DFT results

Q: What does r2SCAN give for the MoPt₄(1 1 0) surface [I4/mmm] (thickness t = 5.8 Å)?
A: The near-Fermi-level density of states (DOS, window half-width ≈ 0.2 eV) is 1.278 states/eV per atom.

Q: What does HSE06 give for the Y₄Ir₂Pd(10-11) surface [R-3m] (thickness t = 8.2 Å)?
A: The near-Fermi-level density of states (DOS, window half-width ≈ 0.2 eV) is 0.608 states/eV per atom.

Q: What does PBEsol give for Co3Ni [I4/mmm]?
A: The near-Fermi-level density of states (DOS, window half-width ≈ 0.2 eV) is 1.011 states/eV per atom, the avg. Fermi velocity vF is 3.148 10⁵ m/s, the spin polarization around the Fermi energy is -69.90 %, the G_Hill is 121.1 GPa, the Young's modulus (Voigt–Reuss–Hill average) is 311.0 GPa and the elastic constant C11 is 333.6 GPa.

Task: estimate the r2SCAN result for the Co₄Pt₃(1 0 0) surface [I4/mmm] (thickness t = 5.3 Å).
Answer: near-Fermi-level density of states (DOS, window half-width ≈ 0.2 eV) 0.864 states/eV per atom, spin polarization around the Fermi energy -61.39 % and largest local spin magnetic moment μ_spin 2.185 μB

Q: What does rMGGAC give for the (010) surface of VCr [Imma] (8.1 Å film)?
A: The near-Fermi-level density of states (DOS, window half-width ≈ 0.2 eV) is 1.012 states/eV per atom.

Task: estimate the PBEsol result for the PtTe(1 0 1) surface [P4₂/mmc] (thickness t = 13.6 Å) (remark: doubtful).
Answer: near-Fermi-level density of states (DOS, window half-width ≈ 0.2 eV) 0.112 states/eV per atom

Task: estimate the WC result for TiW2AgAl5 [Fmm2].
Answer: near-Fermi-level density of states (DOS, window half-width ≈ 0.2 eV) 0.748 states/eV per atom

Q: What does HSE06 give for the SrMnRhGe₂(1 0 0) surface [I-4m2] (thickness t = 8.2 Å)?
A: The near-Fermi-level density of states (DOS, window half-width ≈ 0.2 eV) is 0.363 states/eV per atom, the spin polarization around the Fermi energy is 13.75 % and the largest local spin magnetic moment μ_spin is 3.984 μB.

Task: estimate the LDA result for the Ni₃Sn₂Sb(1 0 0) surface [Cmcm] (thickness t = 11.8 Å).
Answer: near-Fermi-level density of states (DOS, window half-width ≈ 0.2 eV) 0.635 states/eV per atom

Q: What does optB86b-vdW give for the Cr₂FeAl(1 1 0) surface [F-43m] (thickness t = 8.0 Å) (remark: doubtful)?
A: The near-Fermi-level density of states (DOS, window half-width ≈ 0.2 eV) is 0.898 states/eV per atom, the spin polarization around the Fermi energy is -34.12 % and the largest local spin magnetic moment μ_spin is 2.452 μB.

Task: estimate the rVV10 result for a sheet of RhNi₃Se₈ [P-3m1] (number of layers: 1).
Answer: near-Fermi-level density of states (DOS, window half-width ≈ 0.2 eV) 0.433 states/eV per atom

Q: What does PBEsol give for the Cr₂As(1 0 0) surface [P4/nmm] (thickness t = 5.2 Å) (remark: doubtful)?
A: The near-Fermi-level density of states (DOS, window half-width ≈ 0.2 eV) is 0.841 states/eV per atom, the spin polarization around the Fermi energy is 16.54 % and the largest local spin magnetic moment μ_spin is 2.715 μB.